Crystal & Space group & Functional & Permittivity at 633 nm (ε1) & Permittivity at 633 nm (ε2) \\
\hline
tetragonal AgCu$_4$Ge$_3$La$_2$ & P$\bar{4}$m2 & DFT-r2SCAN & -0.99 & 15 \\